crystal  space group  functional  result
Nb5Sn(151) slab  Cmmm  r2SCAN meta-GGA  workfunction 4.2 eV
Ba5Ta4O15  P-3m1  r2SCAN meta-GGA  crystallographic density Dx 7.93 g/cm³; signed distance to the hull of all other phases (positive above) -41 meV atom⁻¹; E_coh per atom 6.81 eV per atom
CuGe2As3  Cc  r2SCAN+rVV10  magnetic moment 0.0 μB/atom
CrGeSbO6  P-421m  HSE06 hybrid DFT  computed bandgap energy 2.0 eV